Simulation summary

crystal & space group & system & theory & remark & substitution energy [eV] \\
\hline
PtRhW6 & P4/mmm, #123 & platinum-site zinc (ZnPt), on 1 of 4 sublattice sites & PBE & doubtful: it includes the strain energy of another functional's geometry & 1.20 \\